Computed values

HCoO2 [Pmn21], on the lattice of HFeO2 by r²SCAN -> average nearest-neighbor distance 1.426 Å, average Co-site bond length (6 nearest neighbors) 2.036 Å
monoclinic CdSO3 [P2_1/m], at the lattice parameters of PbSO3 by PBEsol -> average nearest-neighbor distance 1.699 Å, average Cd-site bond length (9 nearest neighbors) 2.733 Å
tetragonal Fe<sub>2</sub>CoNi [P4/mmm], +1% biaxial (100) strain at constant perpendicular cell length by PBEsol -> average nearest-neighbor distance 2.442 Å, shortest Co–X distance (X in the first shell) 2.440 Å, maximum distance from Co to its first-shell neighbors 2.904 Å
rhombohedral LaSc<sub>2</sub>RuO<sub>6</sub> [R3], sheared by +2.25% between the [0001] and [1-100] axes by PBEsol -> average nearest-neighbor distance 2.058 Å, shortest Ru–X distance (X in the first shell) 2.017 Å, maximum distance from Ru to its first-shell neighbors 2.176 Å
InSnO3Br [Pmmm], +2.4% biaxial strain in the (001) plane, other dimensions held by PBEsol -> average nearest-neighbor distance 2.146 Å, shortest In–X distance (X in the first shell) 2.008 Å, maximum distance from In to its first-shell neighbors 2.008 Å
TaWCrAsP2 [Cm], on the lattice of TaWMoAsP2 by LDA -> average nearest-neighbor distance 2.450 Å, average Cr-site bond length (6 nearest neighbors) 2.426 Å
TaSe<sub>2</sub>, ultrathin sheet by r²SCAN -> average nearest-neighbor distance 2.599 Å, thickness d from the bottommost to the topmost atom 3.249 Å, a-axis lattice constant 3.514 Å, average Ta-site bond length (6 nearest neighbors) 2.599 Å
trigonal Cd<sub>2</sub>Bi<sub>2</sub>Te<sub>5</sub> [P-3m1], +1.5% axial strain along [1-100] at fixed cross-section by rev-vdW-DF2 -> average nearest-neighbor distance 2.989 Å, shortest Cd–X distance (X in the first shell) 2.778 Å, maximum distance from Cd to its first-shell neighbors 2.779 Å
trigonal SnSi<sub>3</sub>Ge<sub>4</sub> [P3m1], sheared by +1.5% between the [0001] and [1-100] axes by LDA -> average nearest-neighbor distance 2.412 Å, shortest Sn–X distance (X in the first shell) 2.525 Å, maximum distance from Sn to its first-shell neighbors 2.575 Å
Y<sub>2</sub>Sb<sub>4</sub>Te<sub>9</sub>, ultrathin sheet, with the lattice vectors of Bi<sub>2</sub>Sb<sub>4</sub>Te<sub>9</sub> by PBEsol -> average nearest-neighbor distance 2.977 Å, thickness d from the bottommost to the topmost atom 7.338 Å, average Y-site bond length (6 nearest neighbors) 3.061 Å
ε-Ag3Sn [Pmmn], +4.5% biaxial strain in the (010) plane, other dimensions held by PBEsol -> average nearest-neighbor distance 2.956 Å, shortest Sn–X distance (X in the first shell) 2.964 Å, maximum distance from Sn to its first-shell neighbors 3.102 Å
CaSnS2 [R-3m], on the lattice of CaPbS2 by PBEsol -> average nearest-neighbor distance 2.872 Å, average Sn-site bond length (6 nearest neighbors) 2.931 Å
monoclinic W<sub>3</sub>Mo [P2/m], sheared by +3% between the [001] and [010] axes by PBEsol -> average nearest-neighbor distance 2.695 Å, shortest Mo–X distance (X in the first shell) 2.693 Å, maximum distance from Mo to its first-shell neighbors 2.765 Å
PtZrSSe<sub>3</sub>, ultrathin sheet, +0.75% in-plane biaxial strain by PBEsol -> average nearest-neighbor distance 2.506 Å, thickness d from the bottommost to the topmost atom 3.289 Å, shortest Zr–X distance (X in the first shell) 2.496 Å, maximum distance from Zr to its first-shell neighbors 2.789 Å
trigonal Cd<sub>4</sub>HgSe<sub>5</sub> [P3m1], with the lattice vectors of Cd<sub>4</sub>HgS<sub>5</sub> by PBEsol -> average nearest-neighbor distance 2.530 Å, average Se-site bond length (4 nearest neighbors) 2.531 Å
monoclinic PtVGeSi [Pm], +3% biaxial (001) strain at constant perpendicular cell length by PBEsol -> average nearest-neighbor distance 2.505 Å, shortest Pt–X distance (X in the first shell) 2.400 Å, maximum distance from Pt to its first-shell neighbors 3.358 Å
IrRhPt6 [P-6m2], -3.6% biaxial strain in the (0001) plane, other dimensions held by r²SCAN -> average nearest-neighbor distance 2.624 Å, shortest Rh–X distance (X in the first shell) 2.634 Å, maximum distance from Rh to its first-shell neighbors 2.779 Å
Cd2Zn3Se4Te [Imm2], +3% biaxial strain in the (001) plane, other dimensions held by PBE -> average nearest-neighbor distance 2.627 Å, shortest Cd–X distance (X in the first shell) 2.718 Å, maximum distance from Cd to its first-shell neighbors 2.861 Å
tetragonal NiSi<sub>2</sub> [I4/mcm], +2.4% biaxial (001) strain at constant perpendicular cell length by PBEsol -> average nearest-neighbor distance 2.443 Å, shortest Ni–X distance (X in the first shell) 2.422 Å, maximum distance from Ni to its first-shell neighbors 2.453 Å
trigonal La<sub>2</sub>O<sub>2</sub>Se [P-3m1], +2% axial strain along [0001] at fixed cross-section by PBEsol -> average nearest-neighbor distance 2.564 Å, shortest O–X distance (X in the first shell) 2.421 Å, maximum distance from O to its first-shell neighbors 2.423 Å
tetragonal In<sub>2</sub>GaBAs<sub>4</sub> [I-4], +2% biaxial (100) strain at constant perpendicular cell length by PBEsol -> average nearest-neighbor distance 2.310 Å, shortest As–X distance (X in the first shell) 2.131 Å, maximum distance from As to its first-shell neighbors 2.133 Å
orthorhombic PbAs<sub>2</sub>S<sub>4</sub> [Pnma], -2.25% axial strain along [001] at fixed cross-section by PBE -> average nearest-neighbor distance 2.428 Å, shortest As–X distance (X in the first shell) 2.278 Å, maximum distance from As to its first-shell neighbors 2.736 Å
trigonal Sn<sub>2</sub>HfS<sub>6</sub> [P-3m1], -3% biaxial (0001) strain at constant perpendicular cell length by r2SCAN+D3(BJ) -> average nearest-neighbor distance 2.527 Å, shortest Hf–X distance (X in the first shell) 2.514 Å, maximum distance from Hf to its first-shell neighbors 2.514 Å
CoCrS<sub>2</sub>Br<sub>2</sub>, ultrathin sheet, -0.8% in-plane biaxial strain by PBEsol -> average nearest-neighbor distance 2.315 Å, thickness d from the bottommost to the topmost atom 5.533 Å, shortest Co–X distance (X in the first shell) 2.213 Å, maximum distance from Co to its first-shell neighbors 2.378 Å